At the GW (G0W0 from r2SCAN) level, P_As in K2NaInAs2 in C2/c, #15 (on 1 of 8 sublattice sites) shows a calculated width of the largest electronic gap close to E_F of 1.444 eV and a calculated energy gap between occupied and unoccupied states of 1.444 eV.